DFT results

PbZnSeTe (R3m)
functional: PET-OMat-S (machine-learned potential)
formation energy: -0.36 eV per atom

InAl2P3 (Cm)
functional: HSE06@PBE
calculated band gap: 2.51 eV